{"compound": "initially bare Mo(110), then modified (added N: 4.8 per nm²)", "system": "recoil ejection of N from the surface, kick along the outward normal to the N atom, which has 3 N-Mo bonds to the surface and is outermost, 0.84 nm² cell at 0 K", "method": "r2SCAN", "mean d_N-Mo to the surface prior to the kick [Å]": 1.98, "q_Bader of the kicked N (before the kick) [e]": -1.11, "mean Bader charge on the bonded Mo neighbors before the kick [e]": 0.53}